With PET-OMat-S (machine-learned potential), we obtain for PtPd₂Bi₃ (R3̄c, No. 167) a V/N of 23.4 Å^3/atom. With GGA-PBEsol, we obtain for a EuO(001) slab (Fm3̄m, No. 225) (thickness t = 5.1 Å) a largest on-site spin moment of 6.679 Bohr magnetons. Calculations on a thin film exposing the (100) face of CoPt₂Ni₃ (film thickness ~13 Å, plane indexed on the ordered lattice, Al replacing the outermost Pt atoms) with PBE+rVV10L yield an electronic density of states near the Fermi level (within about 0.2 eV) of 1.145 states/eV per atom, a spin polarization ratio near the Fermi energy of -57.65 % and a largest on-site spin moment of 1.817 Bohr magnetons. With DFT-LDA, we obtain for HfTiSiGe (Pmmm, No. 47) (remark: doubtful: it includes the strain energy of another functional's geometry) an energy of mixing ΔE_mix (reference states: Ti₂SiGe and Hf₂SiGe, both in space group Pmmm) of 29.74 meV/atom. With DFT-LDA, we obtain for a Cr₃Te(110) slab (Fm3̄m, No. 225) (thickness t = 8.3 Å) an electronic density of states near the Fermi level (within about 0.2 eV) of 1.083 states/eV per atom, a spin polarization ratio near the Fermi energy of 15.27 % and a largest on-site spin moment of 1.042 Bohr magnetons. With GGA-PBE, we obtain for a neutral In vacancy (site 1 of 2) in BiIn2GaO6 (R3) (30-atom cell) an average outward displacement of the defect's nearest neighbors of 0.192 Å and a maximum atomic displacement in the host lattice of 0.585 Å. With r2SCAN meta-GGA, we obtain for the (10-10) surface of wurtzite GaP (P63mc) (13.3 Å film) an average nearest-neighbor distance ⟨d_NN⟩ of 2.323 Å, an extent of the slab's atomic coordinates along the surface normal of 11.49 Å and a minimum nearest-neighbour distance of 2.244 Å. Calculations on a Ti₂AgZn(110) slab (P4/mmm, No. 123) (thickness t = 6.0 Å) with DFT-LDA (remark: doubtful: it includes the strain energy of another functional's geometry) yield a γ_surf of 1.91 J m-2. With PW91, we obtain for a Li₃Al₂GaO₆(101̄0) slab (P31m, No. 157) (thickness t = 13.9 Å) an electron affinity χ of 4.18 eV. With PET-OMat-S+D3(BJ) (machine-learned potential), we obtain for Ca₂MoWO₈ (I4̄, No. 82) a V/N of 13.1 Å^3/atom. With GGA-PBE, we obtain for Fe₄Co (I4/mmm, No. 139) a cell length a of 2.840 Å, a cell length c of 14.30 Å, a ρ of 8.128 g cm⁻³, an average nearest-neighbor distance ⟨d_NN⟩ of 2.457 Å and a minimum nearest-neighbour distance of 2.457 Å. With GGA-PBE, we obtain for neutral antisite Sn on the Si sublattice in SnSiO₄ (P4̄2₁m, No. 113) (24-atom supercell, referenced to the pure elements) (remark: doubtful: it includes the strain energy of another functional's geometry) a formation enthalpy of 4.62 eV. With SevenNet-l3i5 (machine-learned potential), we obtain for a TiS(112̄0) slab (P6̄m2, No. 187) (thickness t = 11.4 Å) a γ_surf of 1.35 J m-2. Calculations on TiMoCo (Ima2, No. 46) with GGA-PBE yield an electronic density of states near the Fermi level (within about 0.4 eV) of 1.074 states/eV per atom. Calculations on bcc Ta with GGA-PBE yield an electronic density of states near the Fermi level (within about 0.4 eV) of 1.291 states/eV per atom. With DFT-LDA, we obtain for the (10-10) surface of NbSiC2 (P63mc) (5.5 Å film) an IP of 5.31 eV. With PET-OMat-S (machine-learned potential), we obtain for a neutral vacant N site (site 3 of 4) in WMo₇N₈ (Pmm2, No. 25) (32-atom supercell, referenced to the pure elements) a formation enthalpy of 1.23 eV. Calculations on TiPtSiGe (Pmn2₁, No. 31) with GGA-PBE yield an electronic density of states near the Fermi level (within about 0.2 eV) of 0.422 states/eV per atom. With DFT-LDA, we obtain for a thin film exposing the (100) face of Cu₃Si (~7 Å thick) a work function Φ of 4.77 eV. With GGA-PBEsol, we obtain for the (001) face of wulfenite (PbMoO₄) (thickness t = 12.0 Å) an IP of 6.99 eV. Calculations on Nb substituting for Ta in TaMoSe4 (P-6m2) (1 in 4) with PBE+D3(BJ) yield an electronic density of states near the Fermi level (within about 0.4 eV) of 0.372 states/eV per atom. With PBE+D3(BJ), we obtain for Si₃As₄ (P4̄3m, No. 215) an E_form of -0.01 eV atom⁻¹. Calculations on a EuZn₂PAs(112̄0) slab (P3m1, No. 156) (thickness t = 6.1 Å) with GGA-PBEsol yield a γ_surf of 0.85 J m-2. With PET-OMAD-S (machine-learned potential), we obtain for a ZrTiSi₄(110) slab (F222, No. 22) (thickness t = 8.6 Å) a γ_surf of 2.11 J m-2. With r2SCAN+rVV10, we obtain for substitutional Sn on the Hf site in tetragonal HfH₂ (1 of 16 replaced) an electronic density of states near the Fermi level (within about 0.4 eV) of 0.227 states/eV per atom. With r2SCAN meta-GGA, we obtain for a neutral vacant Cl site (6-fold site) in Li₆MgCl₈ Suzuki phase (30 atoms/cell) a calculated max. energy gap near E_F of 4.091 eV and a calculated energy gap between occupied and unoccupied states of 0.576 eV. With r2SCAN meta-GGA, we obtain for a TiNbO₄(100) slab (Cmmm, No. 65) (thickness t = 9.9 Å) (remark: doubtful: it includes the strain energy of another functional's geometry) a γ_surf of 0.98 J m-2. With rVV10, we obtain for TiVP2Te6 (C2) a cell length a of 7.273 Å, a cell parameter along the b axis of 11.56 Å, a cell length c of 7.397 Å, a ρ of 5.291 g cm⁻³, an average nearest-neighbor distance ⟨d_NN⟩ of 2.547 Å and a conventional unit-cell parameter β of 110.8 degrees. With DFT-LDA, we obtain for a SnGeO₄(110) slab (I4₁md, No. 109) (thickness t = 4.6 Å) (remark: doubtful: it includes the strain energy of another functional's geometry) a γ_surf of 1.34 J m-2. With r2SCAN+rVV10, we obtain for HfZr₇C₈ (C2/m, No. 12) (remark: doubtful: it includes the strain energy of another functional's geometry) an E_form of -1.09 eV atom⁻¹. With rSCAN, we obtain for substitutional Te on the Cl site in orthorhombic CaCl₂ (Pnnm, No. 58) (1 of 16 replaced) a total spin moment per cell of 1 Bohr magnetons and a largest on-site spin moment of 0.463 Bohr magnetons. With GGA-PBEsol, we obtain for CdGeP₂ chalcopyrite an effective mass of electrons of 0.08 mₑ.